Simulation summary

At the DFT (r2SCAN) level, FeRuAl₂ (No. 139) shows an average QTAIM charge of Fe of -0.65 e, an average QTAIM charge of Ru of -3.02 e and an average QTAIM charge of Al of 1.84 e.